Computed values

* wurtzite GaN (P63mc), Al on Ga's site next to interstitial N, charge 0, spin 1/2, about C1 symmetry, nucleus: Ga with 4 N at 1.91 to 1.95 Å, 5.38 Å from the atom with the most spin: HSE06 quadrupole coupling eQVzz/h of ⁶⁹Ga 6.41 MHz, field-gradient asymmetry η 0.05, net spin on the atom (in its Voronoi cell) 0.002 electrons, net p spin on the atom (in its PAW sphere) 0.001 electrons, net d spin on the atom (in its PAW sphere) 0.001 electrons